formula	symmetry	method	result
purple plague (AuAl2)	#225	r2SCAN	bulk modulus B0 119 GPa
Cl8PdZn2	#12	r2SCAN with spin–orbit coupling	valence-band spin-splitting energy 0.00 meV; valence-band spin-splitting coefficient α 0.00 eV Å; CB spin splitting 0.00 meV; SOC-induced spin-splitting parameter α (conduction band) 0.00 eV Å
TlReF6	C2/m	r2SCAN	mean Re spin moment together with the spin it induces in its surroundings 2 μ_B
Zr5Ge3	I4/mcm	r2SCAN	reflectivity for light of wavelength 450 nm 43 %; reflectivity for light of wavelength 550 nm 47 %; reflectivity for light of wavelength 633 nm 48 %; reflectivity for light of wavelength 650 nm 49 %